Simulation summary

Compound; Symmetry; Case; Functional; Remark; Result
CoPdNi (11-20) surface; P3m1; thickness t = 3.9 Å; GGA-PBEsol; -; net magnetic moment 1.03 μB/atom
Fe6Sn2GeSi3; P-6m2; -; GGA-PBEsol; -; "density of states within about 0.4 eV of the Fermi level 0.911 states/eV per atom; spin polarisation near the Fermi level -61.79 %; largest spin moment on one atom 1.091 μB"
TiPt3Si4; Pm; zinc substituting for silicon (Zn_Si) (site 2 of 4), 1 out of 16; r2SCAN meta-GGA; -; "lattice constant a 5.567 Å; lattice constant b 3.568 Å; lattice constant c 6.178 Å; mean distance from the doped site to its 8 nearest neighbours 2.666 Å; change in volume per atom 0.345 %"
In2GaAl3N6; Cm; -; GGA-PBEsol; -; "calculated widest gap near the Fermi level 1.517 eV; calculated gap between filled and empty levels 1.517 eV"
CoAl6; I4/mmm; -; SevenNet-l3i5 (machine-learned potential); -; formation energy -0.21 eV/atom
Cd3SSeTe; P3m1; neutral cadmium interstitial (Cd_i), 36-site supercell, all Δμ = 0 relative to the elemental phases; PBE+D3; doubtful: it includes the strain energy of another functional's geometry; formation energy 1.18 eV
Sc2AlN3 (0 0 1) surface; Immm; thickness t = 4.6 Å; GGA-PBEsol; -; "mean distance to the nearest neighbour 2.083 Å; distance between the film's outermost nuclei 2.896 Å; shortest distance between two atoms 2.060 Å"
Sn3PtSe8; P-3m1; arsenic substituting for selenium (As_Se) (site 3 of 4), with 12.5% arsenic; r2SCAN+rVV10; -; lattice constant a 3.811 Å
MgMnGe; -; thin film exposing the (001) face, roughly 13 angstroms thick; GGA-PBEsol; -; net magnetic moment 0.64 μB/atom
clinoenstatite-type MgGeO3 (0 0 1) surface; -; thickness t = 5.1 Å; GGA-PBE; -; ionization energy 6.36 eV
BaCd2CTe; P3m1; -; HSE06 hybrid DFT; -; calculated smallest direct gap 0.578 eV
Be2Zn4Te3Se3; Cm; -; GGA-PBE; -; hole mass (harmonic mean over directions) 0.268 m_e
CaGa2Sb2; R-3m; neutral gallium vacancy (V_Ga), 35-site supercell, all Δμ = 0 relative to the elemental phases; LAK; doubtful: it includes the strain energy of another functional's geometry; formation energy 1.62 eV
Fe3NiAs2; Pmn2_1; -; MACE-MPA-0 (machine-learned potential); -; elastic Debye temperature 308.0 K
dhcp Pd; P6_3/mmc; -; r2SCAN meta-GGA; -; "density of states within about 0.2 eV of the Fermi level 2.063 states/eV per atom; mean Fermi velocity 2.370 10⁵ m/s"
InGaAl2O6; R3; Cd substituting for In, 1 in 4; GGA-PBE; -; "lattice constant a 5.074 Å; lattice constant c 13.51 Å; mean distance from the doped site to its 6 nearest neighbours 2.282 Å; change in volume per atom 0.355 %"